Calculations on a nearest-neighbor In_Ge–V_Ge pair in germanium (Ge) (defect charge -1, lattice constants taken from experiment) with r²SCAN (remark: such values missed their lab check; the ground state's spin is unsure; one k-point can split like atoms by about 0.3 eV) yield an average initial-state Ge 2p core-level shift (CLS, binding-energy scale) from pristine bulk for 4 atoms in the shell 4.9 Å from the defect center, higher in value of the shell's 2 environments of -0.09 eV.